First-principles data

- hafnium oxide in Pca2_1, (F(O) + La(Hf)) complex, charge -1, spin 1/2, on the O site with 3 Hf at a mean 2.10 Å, about C1 symmetry, nucleus: Hf with 7 O at 2.05 to 2.25 Å, 3.14 Å from the atom with the most spin: r2SCAN on HSE06 geometries (remark: this charge is never the stable one; the electron may be partly the host's own) net spin on the atom (in its Voronoi cell) 0.218 electrons
- galena (lead sulfide) in Fm-3m, C(i): hybrid DFT (HSE06) (remark: a lower state may be missing; spin-orbit coupling matters here, and is left out; a charge may not be stable; this method missed its lab check) transition level above valence band (+4/+3) 0.29 eV, transition level below conduction band (+4/+3) 0.52 eV, transition level above valence band (0/-1) 0.62 eV, transition level below conduction band (0/-1) 0.18 eV, transition level above valence band (-1/-2) 0.64 eV, transition level below conduction band (-1/-2) 0.17 eV
- gaseous VCl3(NMe2), name: trichloro(dimethylamido)vanadium: binary-encounter-Bethe (BEB) theory on G0W0 levels//ωB97X-D3(BJ) (remark: not checked against measurements) peak total electron-impact ionization cross section 22.0 Å², electron energy at the peak of the ionization cross section 74 eV
- reaction SiHCl3* → SiCl3* + H* on Si-terminated NiSi2(111) precovered with 5.2 CH2CHCH2 per nm², supercell area of 1.15 nm²: r2SCAN+rVV10//rev-vdW-DF2 (remark: the same calculation in rev-vdW-DF2 missed its lab check on clean surfaces' barriers; the layer has a lower arrangement that the search missed; the surface itself rearranges; the search may have missed a lower arrangement of the layer; no saddle was found on the path) energy of the proposed path's top relative to the gas-phase reactant 0.55 eV
- single N atom inserted into amorphous Ru70Ta30, in one cell, at the highest saddle of the easiest endless path, with nearby atoms Ru 1.97, Ru 2.00, Ru 2.01, Ru 2.09, Ta 2.13, Ta 2.59 Å away: DFT (r2SCAN) (remark: a learned potential made the glass; no mode is imaginary here, as the unstable one also moves the host) vibrational frequency of N in the fixed host (lowest of three modes) 211 cm⁻¹, vibrational frequency of N in the fixed host (middle of three modes) 494 cm⁻¹, vibrational frequency of N in the fixed host (highest of three modes) 636 cm⁻¹
- cubic yttrium oxide in Ia-3, (Al(Y) + Zr(Y)) complex, charge +1, on the Y site with 6 O at 2.28 Å and the Y site with 6 O at 2.25 to 2.33 Å, atom: Al with 4 O at 1.81 to 1.91 Å, part of the defect: PBEsol ΔSCF on r2SCAN geometries (remark: such values missed their lab check, which had only other elements) core-level Al 2p binding-energy shift (relative to Al on Y's site at charge 0) 0.39 eV
- cation-terminated In0.5Ga0.5As(001) capped with Al2O3, added F atom (bonded to 1 Ga at 1.79 Å; 0.5 Å into the amorphous Al2O3 from the interface) at a Ga dangling bond (backed by two As and one O) with added F (charge 0; 0.1 Å into the In0.5Ga0.5As from the interface) in a stack: r2SCAN ΔSCF on HSE06 geometries (remark: atoms' shifts narrowly missed their lab check; one small model of the interface; the alloy is an ordered stand-in) core-level F 1s binding energy (from the valence band maximum of In0.5Ga0.5As, calibrated to one measured line) 683.49 eV
- amorphous In-Ga-Zn oxide (In:Ga:Zn = 2:1:1), O atom (bonded to 2 In, 1 Ga and 1 Zn; 3.25 Å from the defect) at an O vacancy with one H 3.4 Å away (charge -1; as H on metal; the missing O was bonded to 3 In and 1 Zn; the metals nearest to the vacant site are Ga at 1.6 Å, In at 1.7 Å, In at 2.4 Å, Zn at 3.0 Å and In at 3.6 Å): LAK on r2SCAN geometries (remark: such values missed their lab check; a learned potential made the glass; metals trap two of the electrons, and in HSE06 such forms are almost never as stable as charge +1) quadrupole coupling C_Q of ¹⁷O -3.54 MHz
- amorphous Ga-Zn oxide (Ga:Zn = 1:1), O atom (bonded to 1 Ga and 2 Zn at 1.81 to 2.03 Å), defect-free, quenched sample 3: LAK on r2SCAN geometries (remark: such values missed their lab check; a learned potential made the glass) quadrupole coupling C_Q of ¹⁷O 4.08 MHz
- aqueous conversion of [Fe(C5H7O2)(OH)(H2O)2] (distorted trigonal bipyramidal, quintet, ligand bound by 2 carbonyl O) to [Fe(C5H7O2)(OH)(H2O)] (tetrahedral, quintet, ligand bound by 2 carbonyl O), balanced by liquid water; ligand, in any protonation state: acetylacetonate: LC-ωPBE-D3(BJ)/SMD//B3LYP-D4 with no outer waters (remark: not checked against measurements) standard Gibbs energy change at 25 °C -3.9 kJ/mol
- cadmium telluride, Si(Cd): DD-RSH-CAM (remark: a charge may not be stable) zero phonon line (hole capture at charge +1) 1.19 eV, relaxation energy (hole capture at charge +1) 0.46 eV, mean phonon energy (hole capture at charge +1) 15 meV, lower bound on the Huang Rhys factor (hole capture at charge +1) 30.2, classical barrier to nonradiative capture (hole capture at charge +1) 0.28 eV, emission peak if radiative (hole capture at charge +1) 0.72 eV
- Mo(cyclo[CCHCHCHCH]) adsorbed on Mo/Si-terminated tetragonal MoSi2(110): optB88-vdW//rev-vdW-DF2 (remark: the same calculation in rev-vdW-DF2 missed its lab check) formation energy (against Mo(s), CH4(g) and H2(g)) 5.54 eV
- amorphous Ga-Zn mixed oxide with a molar Ga-to-Zn ratio of 1:2, O atom (bonded to 4 Zn; 3.38 Å from the defect) at interstitial H (charge -1; as a hydroxyl; nearest metals Zn at 2.4 Å, Zn at 2.6 Å, Zn at 2.6 Å, Zn at 2.6 Å and Zn at 2.7 Å): LAK on r2SCAN geometries (remark: such values missed their lab check; a learned potential made the glass; metals trap two of the electrons, and in HSE06 such forms are almost never as stable as charge +1; includes a lasting rearrangement of the glass) quadrupole coupling C_Q of ¹⁷O 1.04 MHz
- aqueous Ta-O scission with F⁻ as the etching species (TaO(OH)2-OTaO(OH)2 cluster for Ta2O5), 4 additional explicit water molecules, 1 M etchant, pathway in which the metal first binds the incoming group: ωB97M-V/C-PCM//B3LYP-D4 (remark: this method missed its lab check; includes the metal's uptake of water; the metal may hold too few waters; forms with a further bridge, which can be much lower, were left out) Gibbs energy of the product complex relative to the separated reactants (25 °C) -167.2 kJ/mol
- H diffusion along the coincidence interface of Ru(0001) with β-Si3N4(0001), matched at 25:3 surface cells, rotated by 30°, Si3N4 strained by 2.6% and 2.6%: DFT (r2SCAN) (remark: this method missed its lab check; an idealized interface) migration barrier of the interstitial H (along [2-1-10]) 0.93 eV, migration barrier of the interstitial H (along [01-10]) 0.93 eV
- pristine β-Si3N4(0001), F atom (bonded to C, and to Si of the surface) of intact adsorbed CHF3, 0.67 nm⁻² coverage: r2SCAN ΔSCF on r2SCAN+rVV10 geometries (remark: its lab check passed, but had no case like this; the surface is metastable, as it has a lower form; at best metastable, as a reacted form is lower; less sure, as electrons probably drifted into a level that the hole pulls down) core-level F 1s binding energy (from the vacuum level of the adsorbate-free surface, calibrated to one measured line) 693.99 eV
- non-crystalline In–Ga–Zn oxide with [In]:[Ga]:[Zn] = 1:3:2, Ga atom (bonded to 4 O; 2.98 Å from the defect) at interstitial H (charge +1; as a hydroxyl; nearest metals Zn at 2.3 Å, Ga at 2.3 Å, Zn at 2.8 Å, Ga at 2.9 Å and Ga at 3.0 Å): LAK on r2SCAN geometries (remark: such values missed their lab check; a learned potential made the glass; includes a lasting rearrangement of the glass) quadrupole coupling C_Q of ⁷¹Ga 13.8 MHz
- Mo in Im-3m, La migration by the vacancy mechanism, on Mo's site, paired with a vacancy of Mo: PBEsol on r2SCAN geometries (remark: not checked against measurements) migration barrier (in all three dimensions) 2.24 eV, top of the highest hop in which the guest moves (above the lowest guest-vacancy pair) 2.24 eV, solute-vacancy binding energy (positive if they attract) 1.31 eV
- reaction Rh(acac)(CO)2* → Rh(CH3C(O)CHC(CH2)O)(CO)2* + H* on Rh(211) precovered with 4.5 Si per nm², 1.78 nm² cell, acac: acetylacetonate: optB88-vdW//rev-vdW-DF2 (remark: the same calculation in rev-vdW-DF2 missed its lab check on clean surfaces' barriers) activation barrier from the adsorbed reactant 0.71 eV, energy of the transition state relative to the gas-phase reactant -2.73 eV, energy of the transition state less that on the clean surface, both relative to the gas 0.67 eV
- Al substituting for W at the coincidence interface of tetragonal WSi2(110) with Si-terminated 3C-SiC(111), one solute atom per 0.71 nm², matched at 4:9 surface cells, rotated by 0.2°, SiC strained by -1.7% and -2.5%: DFT (r2SCAN) (remark: this method missed its lab check; an idealized interface, with no sites tried inside the SiC; includes a transfer of charge that parted faces wouldn't have) Rice-Wang change in the work of separation per solute atom (negative if embrittling) (solute on the SiC fracture surface) -1.51 eV, change in the work of separation per area (solute on the SiC fracture surface) -0.34 J/m²
- cobalt monosilicide in P2_13, substrate-free layer, 0.62 nm thick, parallel to the (110) plane, 12 atomic planes, Si termination top and bottom (cut 0.58 Å above the next Co/Si plane), top face with an ordered F layer of 3.7 nm⁻², 300 K, I ∥ [001]: DFT (r2SCAN) (remark: not checked against measurements; magnetic here, unlike the bulk, perhaps spuriously; functionals differ widely on its moments; very sensitive to the Fermi level) ballistic conductance per width 0.818 G₀/nm, ballistic conductance per cross-sectional area 0.102 ×10¹⁵ S/m², ratio to the bulk's ballistic conductance per area 1.56, ratio to the bulk's conductivity (at the same constant relaxation time) 2.65, share of the ballistic conductance in the majority spin channel 98 %, ratio to the clean film's ballistic conductance (along the same crystal direction) 0.464
- non-crystalline In–Ga–Zn oxide with [In]:[Ga]:[Zn] = 1:4:1, O atom (bonded to 1 In, 1 Ga and 2 Zn; 2.81 Å from the defect) at interstitial H (charge -1; as H on metal; nearest metals In at 1.9 Å, Ga at 1.9 Å, Zn at 2.6 Å, Ga at 2.8 Å and Zn at 3.1 Å): DFT (r2SCAN) (remark: not checked against measurements; a learned potential made the glass; usually not the lowest form at this charge; includes a lasting rearrangement of the glass; without the cell's charged background, about 0.2 eV higher per unit of positive charge; with the core hole its sign may differ) initial-state O 1s binding-energy shift (relative to its element's mean in the defect-free film) 0.07 eV, initial-state O 1s binding-energy shift (relative to the same atom without the defect) 0.06 eV
- P21/c Hf0.5Zr0.5O2 with N substituting on 3.12% of anion sites, charge-balanced by O vacancies at 1.56% site concentration, Hf16Zr16O61N2 SQS supercell, one configuration, matched to the polar phase's (111) plane at +2% biaxial strain, own lowest-energy orientation: r2SCAN+rVV10 mean Born effective charge of Hf 5.14 e, mean Born effective charge of Zr 5.25 e, mean Born effective charge of O -2.62 e, mean Born effective charge of N -3.11 e
- rhenium in P6_3/mmc, Os(Re): DFT (r2SCAN) (remark: not checked against measurements) solution energy (against bulk Os) -0.28 eV